Calculated properties

According to GLLB-SC, Ti₂N₂O (Cc) has a computed band-gap energy of 2.84 eV.
Experiment gives unstrained Cs2O (R-3m) a band gap of 2.0 eV. According to revPBE+D3(BJ), Cs₂O (R3̄m) (applied [0001]–[11̄00] shear of +4.5%) has a computed band-gap energy of 1.05 eV.
In experiments on CdTe (F-43m), the band gap is 1.56 eV (zincblende, 300 K). At the PBE level, CdTe shows a computed band-gap energy of 0.64 eV.
At the GLLB-SC level, SnSi₅C₆ (C2) (pressurized to 10 GPa) shows a computed band-gap energy of 2.53 eV.
According to r2SCAN, Cu₂CdMgO₄ (Pm) (Pm ordering, 46% unlike pairs) has a computed band-gap energy of 0.00 eV.
As measured, Ga0.75Al0.25As (alloy, F-43m) has a band gap of 1.81 eV (film, 300 K, direct, reflectivity). According to HSE06@PBE, ordered Ga₀.₇₅Al₀.₂₅As (Amm2) (uniaxial [001] strain of -4.5%, laterally clamped) has a computed band-gap energy of 1.28 eV.
In experiments on GaN (F-43m), the band gap is 3.3 eV (zincblende, direct). According to GW (G₀W₀@LDA), zinc-blende GaN has a computed band-gap energy of 2.56 eV.
At the HSE06@PBE level, Bi₂InTlF₈ (Cm) shows a computed band-gap energy of 4.26 eV.
According to HSE06, AlGaNP (P3m1) (-3% biaxial strain parallel to (101̄0), zero out-of-plane strain) (remark: doubtful: the step to a band edge, which was taken from another method's bands, may not hold here) has a computed band-gap energy of 0.00 eV.
At the PBE level, a sheet of As2Te3 shows a computed band-gap energy of 0.56 eV.
According to PBEsol, ZrPbO₃ (Amm2) has a computed band-gap energy of 2.57 eV.
At the PBE level, TiCa₂GeN₄ (I4̄) (-1% (001) biaxial strain) shows a computed band-gap energy of 2.67 eV.